Simulation summary

r2SCAN+rVV10 predicts that glassy 57.5Y2O3·42.5TiO2 (remark: a learned potential made the glass) has a mass density of 4.967 g/cc, an E of 124 GPa, an average number of nearest neighbors per cation of 6.36, a mean nearest-neighbour bond distance of 2.220 Å and a formation energy per atom of -3.74 eV atom⁻¹.

r2SCAN with HSE06's shift gives glassy 70Al2O3·30B2O3 (remark: a learned potential made the glass) a computed Tauc optical gap of 6.25 eV and a refractive index at a wavelength of 633 nm of 1.614.

r²SCAN gives glassy 65.3In2O3·34.7SiO2 (remark: a learned potential made the glass) an εs of 13.8.

r2SCAN+rVV10 gives amorphous Si11Ge6Sb6Te77 (remark: a learned potential made the glass) a mass density of 5.253 g/cc, an E of 19.2 GPa, an average coordination number of 2.52, a mean nearest-neighbour bond distance of 2.704 Å and a formation energy per atom of 0.0538 eV atom⁻¹.